Ni2SbTe2 in P63/mmc was studied in DFT (r2SCAN), where its calculated density equals 7.56 g/cm³, its signed distance to the hull of all other phases (positive above) equals -36 meV/atom, its cohesive energy equals 3.55 eV atom⁻¹ and its DOS(E_F) equals 0.44 per eV per atom.
Within DFT (r2SCAN), LaB2N3 in P6_3/mcm, #193 is found to have a calculated density of 4.85 g/cm³, a signed distance to the hull of all other phases (positive above) of 39 meV/atom and a cohesive energy of 6.58 eV atom⁻¹.
Within r2SCAN+rVV10, Na2As2SeS3 in P1, #1 is found to have a calculated density of 3.27 g/cm³, a signed distance to the hull of all other phases (positive above) of 0 meV/atom and a cohesive energy of 3.25 eV atom⁻¹.
Within DFT (r2SCAN), Na5(HPO4)(PO4) in Pmn2_1, #31 is found to have a calculated density of 2.40 g/cm³, a signed distance to the hull of all other phases (positive above) of 43 meV/atom and a cohesive energy of 4.56 eV atom⁻¹.
RbInH4 in I4_1/a, #88 was studied in r2SCAN+rVV10, where its calculated density equals 3.16 g/cm³, its signed distance to the hull of all other phases (positive above) equals 32 meV/atom and its cohesive energy equals 2.27 eV atom⁻¹.
KNaB2O4 in R32 was studied in DFT (PBEsol), where its calculated density equals 2.41 g/cm³.
Within r2SCAN+D4, ScOI in Pmmn, #59 is found to have a calculated density of 4.48 g/cm³ and a signed distance to the hull of all other phases (positive above) of 23 meV/atom.
Experiment gives CaCl2 (Pnnm) a cohesive energy of 296.2 kcal/mol (298 K). Experiment gives CaCl2 (hydrophilite, Pnnm) a density of 2.2 g/cm³ (X-ray). Within DFT (r2SCAN), CaCl2 in Pa-3 is found to have a calculated density of 2.37 g/cm³, a signed distance to the hull of all other phases (positive above) of 20 meV/atom and a cohesive energy of 4.28 eV atom⁻¹.
CsKF2 in Fm-3m, #225 was studied in r2SCAN+rVV10, where its calculated density equals 4.40 g/cm³, its signed distance to the hull of all other phases (positive above) equals 96 meV/atom and its cohesive energy equals 3.72 eV atom⁻¹.
NaLiAl in Imma, #74 was studied in DFT (r2SCAN), where its calculated density equals 1.43 g/cm³, its cohesive energy equals 2.08 eV atom⁻¹ and its DOS(E_F) equals 0.36 per eV per atom.
Within DFT (r2SCAN), LiPt2Cu in R-3m, #166 is found to have a calculated density of 13.98 g/cm³, a signed distance to the hull of all other phases (positive above) of 47 meV/atom, a cohesive energy of 4.60 eV atom⁻¹ and a DOS(E_F) of 0.33 per eV per atom.
Measurements on CaCO3 (R-3c) find a cohesive energy of 2849.3 kJ/mol (298 K, standard enthalpy of atomisation). Measurements on CaCO3 (calcite, R-3c) find a density of 2.71 g/cm³ (at STP). Within DFT (r2SCAN), CaCO3 in Ama2 is found to have a calculated density of 2.71 g/cm³, a signed distance to the hull of all other phases (positive above) of 46 meV/atom and a cohesive energy of 6.03 eV atom⁻¹.
Ac3Si3F2 in Cmcm was studied in r2SCAN+rVV10, where its calculated density equals 7.28 g/cm³, its signed distance to the hull of all other phases (positive above) equals 19 meV/atom, its cohesive energy equals 5.45 eV atom⁻¹ and its DOS(E_F) equals 0.30 per eV per atom.
Ba2Mg(BO3)2 in R-3m, #166 was studied in DFT (r2SCAN), where its calculated density equals 5.05 g/cm³, its signed distance to the hull of all other phases (positive above) equals -32 meV/atom and its cohesive energy equals 6.22 eV atom⁻¹.
As measured, Rb2O (Fm-3m) has a density of 4 g/cm³ (cubic, 298 K) and a cohesive energy of 177.8 kcal/mol (atomization energy per formula unit). Within DFT (r2SCAN), antifluorite Rb2O in Fm-3m, #225 is found to have a calculated density of 4.04 g/cm³, a signed distance to the hull of all other phases (positive above) of -142 meV/atom and a cohesive energy of 2.50 eV atom⁻¹.
Within r2SCAN+rVV10, LaPS in Pnma, #62 is found to have a calculated density of 4.85 g/cm³, a signed distance to the hull of all other phases (positive above) of -70 meV/atom and a cohesive energy of 5.54 eV atom⁻¹.
Within DFT (r2SCAN), CaICl in P2_13, #198 is found to have a calculated density of 3.51 g/cm³ and a cohesive energy of 3.82 eV atom⁻¹.
Ge4Te3I2 in P-3m1, #164 was studied in r2SCAN+rVV10, where its calculated density equals 5.85 g/cm³, its signed distance to the hull of all other phases (positive above) equals 26 meV/atom and its cohesive energy equals 3.07 eV atom⁻¹.
CsPdTlAs2 in Imma, #74 was studied in DFT (r2SCAN), where its calculated density equals 5.68 g/cm³, its signed distance to the hull of all other phases (positive above) equals 108 meV/atom and its cohesive energy equals 2.86 eV atom⁻¹.
Within DFT (PBEsol), CaPd3P in Pm-3m, #221 is found to have a calculated density of 7.01 g/cm³ and a DOS(E_F) of 0.46 per eV per atom.
MgNH in P4/nmm, #129 was studied in r2SCAN+rVV10, where its calculated density equals 2.04 g/cm³, its signed distance to the hull of all other phases (positive above) equals 24 meV/atom and its cohesive energy equals 3.72 eV atom⁻¹.
Within r2SCAN+rVV10, LiAuF4 in Ibam, #72 is found to have a calculated density of 6.29 g/cm³ and a cohesive energy of 3.41 eV atom⁻¹.
Within DFT (r2SCAN), LaIr3Ga2 in P6/mmm is found to have a calculated density of 13.17 g/cm³, a signed distance to the hull of all other phases (positive above) of 25 meV/atom, a cohesive energy of 5.89 eV atom⁻¹ and a DOS(E_F) of 0.43 per eV per atom.
Hg8Nb8O25Se3 in P-4 was studied in DFT (r2SCAN), where its calculated density equals 7.93 g/cm³ and its cohesive energy equals 5.02 eV atom⁻¹.